crystal  space group  functional  result
Ti7Ga2  P-3m1  r²SCAN  resistivity–mean free path product along the worst axis 24.4 ×10⁻¹⁶ Ω m²; current spin polarisation P -37 %
Y3Pd5Ag  P63/mcm  r²SCAN  resistivity–mean free path product along the worst axis 17.1 ×10⁻¹⁶ Ω m²
Sc2MnSi2  C2/m  r²SCAN  resistivity–mean free path product along the worst axis 92.0 ×10⁻¹⁶ Ω m²
SrAgF6  R-3m  r²SCAN  resistivity–mean free path product along the worst axis 53.8 ×10⁻¹⁶ Ω m²; current spin polarisation P 100 %
CaRhPd2Ga4  R-3m  r²SCAN  resistivity–mean free path product along the worst axis 26.5 ×10⁻¹⁶ Ω m²
Sr2CaAu4Al3  P-4m2  r²SCAN  resistivity–mean free path product along the worst axis 38.2 ×10⁻¹⁶ Ω m²
Pt8Ga2Si  C2/m  r²SCAN  resistivity–mean free path product along the worst axis 34.4 ×10⁻¹⁶ Ω m²
Ba2Cu2AsP  P-6m2  r²SCAN  resistivity–mean free path product along the worst axis 239 ×10⁻¹⁶ Ω m²